Computed values

According to PBEsol+DMFT, Cl1 H1 Ni1 O1 (space group Cm) has a largest persistent d-electron local moment in the paramagnet of 1.872 μ_B and a largest instantaneous d-electron local moment of 1.906 μ_B. At the PBEsol+DMFT level, the (110) surface of IrCo2Ga (space group F-43m) (4.1 Å film) shows a largest persistent d-electron local moment in the paramagnet of 1.744 μ_B, a largest instantaneous d-electron local moment of 1.953 μ_B and a mass enhancement m*/m of 6.127. According to PBEsol+DMFT, Cu1 Hf2 Pd1 (space group P4/mmm) has a largest persistent d-electron local moment in the paramagnet of 0.028 μ_B, a largest instantaneous d-electron local moment of 0.827 μ_B and a mass enhancement m*/m of 1.004. At the PBEsol+DMFT level, Fe1 La2 Li1 O6 (space group R-3) (remark: not the ground state) shows a largest persistent d-electron local moment in the paramagnet of 2.819 μ_B and a largest instantaneous d-electron local moment of 3.089 μ_B. According to PBEsol+DMFT, Al4 Cr1 Ru5(110) surface (space group P4/mmm) (film thickness 6.3 Å) has a largest persistent d-electron local moment in the paramagnet of 2.767 μ_B and a largest instantaneous d-electron local moment of 3.237 μ_B. At the PBEsol+DMFT level, the (110) surface of Cr5Al (space group P4/mmm) (4.1 Å film) shows a largest persistent d-electron local moment in the paramagnet of 4.407 μ_B and a largest instantaneous d-electron local moment of 4.484 μ_B. At the PBEsol+DMFT level, Al replacing Ni (Al_Ni) in La1 Ni1 P2 Rh1 (space group Cmme) (1 out of 6) shows a largest persistent d-electron local moment in the paramagnet of 0.184 μ_B and a largest instantaneous d-electron local moment of 1.225 μ_B. At the PBEsol+DMFT level, P replacing O (P_O) (site 2 of 2) in Ca1 Ni4 O8 (space group R-3m) (3.12% P-doped) shows a largest persistent d-electron local moment in the paramagnet of 1.772 μ_B and a largest instantaneous d-electron local moment of 1.840 μ_B.